Calculated properties

| Crystal | Space group | Case | Functional | Cell volume per atom [Å3/atom] |
|---|---|---|---|---|
| Nb3V3Fe2 | Fmmm | Fmmm order with 75% unlike pairs | PET-OMat-S (machine-learned potential) | 14.5 |
| Hg2Cd4S3Se3 | P3m1 | at 1 GPa | HSE06 | 26.9 |